{"formula": "uncovered Mo(110) compared with OH/NH-terminated β-Si3N4(0001) (6.0 and 6.0 per nm² respectively)", "case": "initial uptake of bis(acetylacetonato)dioxomolybdenum with no inhibitor, precursor pressure of 10 Pa", "xc": "transition-state theory on optB88-vdW//r²SCAN+rVV10 (no better than guessing on published processes)", "remark": "r2SCAN+rVV10 missed its lab check on sticking probabilities; first steps on ideal surfaces, not a film's selectivity; the slab has a lower form; this approach missed its lab check on selectivity; uptake on Mo(110) may be too high", "log10 of the uptake rate on Mo(110) over that on hydroxylated Si3N4 (150 °C)": 0.0, "log10 of the uptake rate on Mo(110) over that on hydroxylated Si3N4 (250 °C)": 0.0, "log10 of the uptake rate on Mo(110) over that on hydroxylated Si3N4 (350 °C)": 0.5}